DFT results

Calculations on Al2LiNaO4 (R-3m) (1 + 1 superlattice) with GGA-PBEsol yield an ε(0) of 10.
Calculations on AuRbSeO2 (C2/c) with GGA-PBEsol yield an ε(0) of 7.
Calculations on Ra2LaSbO6 (R-3) (on the lattice of Ra2LaBiO6) with SOGGA yield an ε(0) of 36.
With r2SCAN+D4, we obtain for delafossite AgAlO2 (R-3m) an ε(0) of 10.
With r2SCAN+D3(BJ)-ATM, we obtain for Li4OI2 (I4/mmm) an ε(0) of 10.
Calculations on 10H-SiC (P3m1) (+0.5% uniaxial strain along [0001]) with GGA-PBEsol yield an ε(0) of 11. In the lab, unstrained SiC (α, P63mc) shows a static permittivity of 9.7 (298 K, DC).
With GGA-PBEsol, we obtain for YInSc2N4 (P2/m) (remark: doubtful) an ε(0) of 53.
Calculations on Sc3GaAlN5 (R3m) with r²SCAN yield an ε(0) of 11.
With GGA-PBEsol, we obtain for CaZnOS (P63mc) (+1.5% uniaxial strain along [11-20], other dimensions held) an ε(0) of 11.
With r²SCAN, we obtain for PoAl2S4 (I4/m) an ε(0) of 12.
With r2SCAN+D3(BJ)-ATM, we obtain for Zn2BeMgSe4 (P3m1) an ε(0) of 8.
With r2SCAN+D3(BJ)-ATM, we obtain for AgK4Cl5 (R-3m) an ε(0) of 6.